LDA predicts that LaCu2P2 in I4/mmm, No. 139 (remark: doubtful: it includes the strain energy of another functional's geometry) has a ΔHf of -0.77 eV/atom.
MACE-MPA-0 (machine-learned potential) predicts that Y3ScGa2Se6 in Cm has a ΔHf of -1.33 eV/atom.